With r2SCAN meta-GGA, we obtain for an In atom (bonded to 6 O; to 5 O without the defect; 3.19 Å from the defect) at interstitial H (charge +1; as a hydroxyl; nearest metals Zn at 2.4 Å, Zn at 2.5 Å, Zn at 2.6 Å, Ga at 2.9 Å and Zn at 3.2 Å) in amorphous In-Ga-Zn oxide (In:Ga:Zn = 2:1:3) (remark: not checked against measurements; a learned potential made the glass; includes a lasting rearrangement of the glass; without the cell's charged background, about 0.2 eV higher per unit of positive charge; with the core hole its sign may differ) a ΔEB(In 1s, initial state) with respect to the pristine-film In average of -0.23 eV and a change in the atom's initial-state In 1s binding energy on introducing the defect of -0.13 eV.